When HfZrIBr3Cl2 (P1) is calculated with DFT-LDA (remark: doubtful: the cells may differ in a second way, such as a distortion that only some of them made, so their differences needn't come from the stated change), the computed electronic band gap is 0.00 eV.
We ran DFT (r2SCAN) on a (110) slab of ZrMnSrN3 (#11) (d_slab = 9.0 Å) and found that its computed electronic band gap is 0.23 eV.
When a 2D form of ZnTeMoO6 (#18) (1L) is calculated with sX-LDA, the computed electronic band gap is 4.06 eV.
We ran HSEsol on a 2D form of Pt3MnO8 (#166) (1L) (remark: not the ground state) and found that its computed electronic band gap is 2.82 eV.
We ran HSEsol on a (100) slab of NiCuSrP2 (#119) (d_slab = 6.0 Å) and found that its computed electronic band gap is 0.00 eV.
When Na9Ag3Sb4O16 (P2) is calculated with HISS, the computed electronic band gap is 2.96 eV.
We ran DFT-LDA on a sheet of Mo2SeTe3 (C2/m) (2 layers) and found that its computed electronic band gap is 1.03 eV.
We ran DFT (PBEsol) on the (010) surface of Ca3Pt4Ga2 (C2/m) (8.5 Å film) and found that its computed electronic band gap is 0.00 eV.
We ran HSE12s on the (001) surface of Fe3Pt4Ni2 (C2/m) (7.6 Å film) and found that its computed electronic band gap is 0.00 eV.
When Nb2FeS6 (#8) is calculated with HSE06+D3, the computed electronic band gap is 1.86 eV.
When a (100) slab of AlZn2AgSe4 (#121) (d_slab = 11.5 Å) is calculated with hybrid DFT (HSE06), the computed electronic band gap is 1.94 eV.
We ran SCAN+rVV10 on WPtSrO6 (#149) and found that its computed electronic band gap is 2.33 eV.
We ran DFT (r2SCAN) on Pt2GeBi (#57) and found that its computed electronic band gap is 0.00 eV.
We ran DFT (PBEsol) on a (11-20) slab of AlWN2 (#156) (d_slab = 7.5 Å) and found that its computed electronic band gap is 0.00 eV.
We ran HSE06+D3(BJ) on a sheet of MnS2O6F2 (P-3) (1 layer) and found that its computed electronic band gap is 6.32 eV.
We ran HSEsol on MAX-phase InZr2N and found that its computed electronic band gap is 0.00 eV.
We ran HSE12s on the (010) surface of CuPtSb (Cmce) (12.0 Å film) and found that its computed electronic band gap is 0.00 eV.
When a 2D form of HBiSe2O6 (#9) (number of layers: 2) is calculated with HSEsol+SOC, the computed electronic band gap is 3.96 eV.
When a (001) slab of Pb5S4Se (#87) (d_slab = 11.9 Å) is calculated with hybrid DFT (HSE06), the computed electronic band gap is 2.20 eV.
We ran DFT (PBEsol) on AgAu3In (C2/c) and found that its computed electronic band gap is 0.00 eV.
When a (010)-oriented film of Au2La3As4 (thickness ≈ 8 Å, indices referred to the ordered cell, Sb substituted for the outermost As) is calculated with HSE12+SOC, the computed electronic band gap is 0.00 eV.
We ran PBEsol+D3(BJ)-ATM on a (10-10)-oriented film of RhSr6Sb2 (thickness ≈ 8 Å, indices referred to the ordered cell, Ba substituted for the outermost Sr) and found that its computed electronic band gap is 0.00 eV.
When a (100) slab of Ni8Co4Fe (#12) (d_slab = 7.8 Å) is calculated with hybrid DFT (HSE06), the computed electronic band gap is 0.00 eV.
We ran HISS on AlCu2 (#164) and found that its computed electronic band gap is 0.00 eV.